First-principles data

r²SCAN predicts that a Ga atom (bonded to 4 O; 3.78 Å from the defect) at interstitial H (charge +1; as a hydroxyl; nearest metals Zn at 2.4 Å, Zn at 2.4 Å, In at 2.7 Å, In at 2.7 Å and In at 2.7 Å) in low-density amorphous structure of InGaZnO4 at 5.24 grams per cubic centimetre (remark: such values missed their lab check; a learned potential made the glass) has a gallium-71 quadrupolar coupling C_Q of 13.4 MHz and a quadrupole asymmetry parameter η of 0.07.